{"compound": "YPd6Zn5 intermetallic", "space_group": "#65", "system": "(010) facet, 18.5 Å slab", "method": "DFT-r2SCAN", "γ_surf [J/m2]": 1.50}
{"compound": "C2GaGeMo4", "space_group": "#187", "system": "(11-20) facet, 6.2 Å slab", "method": "DFT-HSE06", "work function [eV]": 4.06}
{"compound": "RhPd2Cu5 intermetallic", "space_group": "#139", "method": "HSE12s", "density of states within about 0.4 eV of the Fermi energy [states/eV per atom]": 0.378}
{"compound": "CdHg2S3", "space_group": "Cc", "system": "(010) surface, 6.2 Å film", "method": "DFT-r2SCAN", "ionisation energy [eV]": 5.81}
{"compound": "Bi2Te2O", "space_group": "C2/m", "method": "rev-vdW-DF2", "remark": "doubtful", "theoretical electronic band gap [eV]": 0.26}
{"compound": "Pd5Te (palladium telluride)", "space_group": "#12", "method": "PET-OMat-S (machine-learned potential)", "lowest optical phonon frequency at Γ (imaginary shown as negative) [cm-1]": 55.99}
{"compound": "W2PtPd3 intermetallic", "space_group": "#25", "method": "PET-MAD-S 1.6 (machine-learned potential)", "B0 [GPa]": 241}
{"compound": "NbSnPt2S8 (niobium tin platinum sulfide)", "space_group": "#12", "system": "neutral tin-on-platinum antisite, 24-atom cell, chemical potentials of the pure elements", "method": "optB88-vdW", "remark": "doubtful: the cells may differ in a second way, such as a distortion that only some of them made, so their differences needn't come from the stated change", "formation energy [eV]": 0.01}
{"compound": "ordered SnS0.75Se0.5Te0.75", "space_group": "#156", "system": "neutral tin monovacancy (site 2 of 4), 36-atom simulation cell", "method": "HSE12", "density of states within about 0.4 eV of the Fermi energy [states/eV per atom]": 0.081}
{"compound": "Au8In3 intermetallic", "space_group": "#12", "system": "neutral gold monovacancy (site 4 of 4), 33-atom simulation cell", "method": "DFT-r2SCAN", "average outward breathing displacement of the defect's nearest neighbours [Å]": -0.080, "largest displacement of a host atom [Å]": 0.150}
{"compound": "TaPt8 intermetallic", "space_group": "#139", "system": "(110) facet, 5.9 Å slab", "method": "WC", "remark": "doubtful: it includes the strain energy of another functional's geometry", "γ_surf [J/m2]": 2.22}
{"compound": "Y6CuBi2 intermetallic", "space_group": "#157", "system": "neutral bismuth interstitial, 27-atom simulation cell", "method": "DFT (LDA)", "density of states within about 0.4 eV of the Fermi energy [states/eV per atom]": 1.198, "total spin magnetic moment of the cell [Bohr magnetons]": 0.000, "highest spin magnetic moment among all atomic sites [Bohr magnetons]": 0.000}
{"compound": "Ga11Ge6O30Sc", "space_group": "#1", "method": "DFT-PBEsol", "remark": "doubtful: the cell isn't fully relaxed", "hole eff. mass (directional harmonic avg.) [m_e]": 2.205, "Hill-averaged shear modulus GH [GPa]": 61.31, "polycrystalline Young's modulus (Hill) [GPa]": 163.3, "maximum phonon frequency at Γ (simulation cell) [cm-1]": 849.7, "Sc2GeO5–Ga2GeO5 mixing energy (C2/c endmembers as reference) [meV/atom]": 7.279, "Voigt-Reuss-Hill Poisson ratio ν_VRH": 0.332}
{"compound": "cubic dicalcium stannide", "system": "(311) facet, 11.3 Å slab", "method": "DFT-PBEsol", "γ_surf [J/m2]": 0.99}
{"compound": "MnPtS4 (manganese platinum sulfide)", "space_group": "#10", "method": "PBEsol+DMFT", "maximum dynamically screened moment of a d shell in the paramagnetic state [Bohr magnetons]": 3.243, "max. instantaneous d moment [Bohr magnetons]": 3.464}
{"compound": "RbO8", "space_group": "P4/mmm", "method": "r²SCAN+D4", "density of states within about 0.4 eV of the Fermi energy [states/eV per atom]": 0.402}
{"compound": "Hf2SSe5Sn", "space_group": "#156", "system": "neutral selenium-on-tin antisite, 36-atom simulation cell", "method": "DD-r²SCANH", "theoretical widest DOS gap near the Fermi level EF [eV]": 1.314, "theoretical electronic gap between occupied and empty levels [eV]": 1.314}
{"compound": "V3GaC2 (vanadium gallium carbide)", "space_group": "#194", "system": "neutral vanadium monovacancy (6-fold site), 48-atom simulation cell", "method": "DFT-r2SCAN", "density of states within about 0.4 eV of the Fermi energy [states/eV per atom]": 0.510}
{"compound": "NaAgCd2In2S6", "space_group": "Pm", "method": "DFT-PBEsol", "theoretical electronic band gap [eV]": 0.29}
{"compound": "Mg3ZnAl3Ge2", "space_group": "P-62m", "method": "DFT-HSE06", "density of states within about 0.2 eV of the Fermi energy [states/eV per atom]": 0.196}
{"compound": "Ta4NbN5", "space_group": "Cm", "system": "Hf substituting for Ta (site 3 of 4), 1 in 12", "method": "r²SCAN+SOC", "substitutional energy [eV]": -0.14}
{"compound": "Al4As2NP", "space_group": "#25", "system": "oxygen substituting for nitrogen, 1 out of 4", "method": "DFT-PBEsol", "density of states within about 0.4 eV of the Fermi energy [states/eV per atom]": 0.090}
{"compound": "UNi2P2 (uranium nickel phosphide)", "space_group": "#139", "method": "DFT-PBEsol", "length of lattice vector a [Å]": 3.709, "c lattice constant [Å]": 9.852, "density [g/cm³]": 10.23, "mean distance to the closest neighbouring atom [Å]": 2.377, "minimum interatomic distance [Å]": 2.252}
{"compound": "ScIr6Si4 (scandium iridium silicide)", "space_group": "#187", "system": "neutral iridium monovacancy (4-fold site), 33-atom cell, chemical potentials of the pure elements", "method": "DFT-HSE06", "remark": "doubtful: it includes the strain energy of another functional's geometry", "formation energy [eV]": 1.97}